Calculated properties

Hf3ZrO8 (Pm, monoclinic), neutral antisite zirconium on the hafnium sublattice (site 3 of 3), 48-atom supercell, referenced to the pure elements; MACE-MPA-0 (machine-learned potential); E_form 0.51 eV